DFT results

compound, space group, system, method, remark, result
Ag2ZnIn2S5, Cm, "Zn on In's site, site 2a at 0.81 0 0.8, in the growth that favours it most", r2SCAN with HSE06 band edges, -, formation energy (EF = Eg/2) 0.01 eV
Zr2Co2In, P4/mbm, dilute-limit Sn incorporation, r²SCAN, it replaces In, enthalpy of solution at saturation 0.02 eV; solute relaxation volume -0.5 Å³ per solute atom